Calculated properties

formula & case & functional & remark & change in apparent activation energy relative to the clean surface, both measured from the gas phase [eV] \\
\hline
the reaction Cu(hfac)2* → Cu(hfac)* + hfac* on Al-terminated θ-CuAl2(001) precovered with 3.8 CH3 per nm² & 1.83 nm² cell, hfac: hexafluoroacetylacetonate & RPBE//rev-vdW-DF2 & the saddle has no imaginary mode on a rigid slab; the surface itself rearranges; the search may have missed a lower arrangement of the layer; it binds differently on the clean surface & 1.53 \\
reaction Ru(EtCp)(dmpd)* → Ru(CH3C(CH)CHC(CH2)CH3)(EtCp)* + H* on Ru(0001) precovered with 10.1 H per nm² & 1.59 nm² cell, dmpd: 2,4-dimethylpentadienyl & RPBE//rev-vdW-DF2 & the search may have missed a lower arrangement of the layer & 0.52 \\
reaction AlH3(N(CH3)3)* → AlH3* + N(CH3)3* on Al/Ni-terminated NiAl(110) precovered with 4.3 CO per nm² & 0.94 nm² surface supercell & RPBE//rev-vdW-DF2 & the clean surface's value is doubtful & 0.31 \\
BH$_3$(ads) → BH$_2$(ads) + H(ads) on Mo(110) at a (CH$_3$)$_3$CN precoverage of 1.7 nm⁻² & 1.75 nm² surface supercell & optB88-vdW//rev-vdW-DF2 & the same calculation in rev-vdW-DF2 missed its lab check on clean surfaces' barriers; the clean surface's cell may differ in width & -0.12 \\
reaction Ir(MeCp)(chd)* → Ir(cyclo[C(CH2)CHCHCHCH])(chd)* + H* on Ir(111) precovered with 5.0 O per nm² & 1.61 nm² cell, chd: 1,3-cyclohexadiene & RPBE//rev-vdW-DF2 & - & 0.12 \\
ZnCl$_2$* dissociation to ZnCl* + Cl* on Zn/Rh(111) with 11.9 Zn atoms/nm² & 1.01 nm² surface supercell & optB88-vdW//rev-vdW-DF2 & the same calculation in rev-vdW-DF2 missed its lab check on clean surfaces' barriers; the surface itself rearranges; the clean surface's value is doubtful & -1.17 \\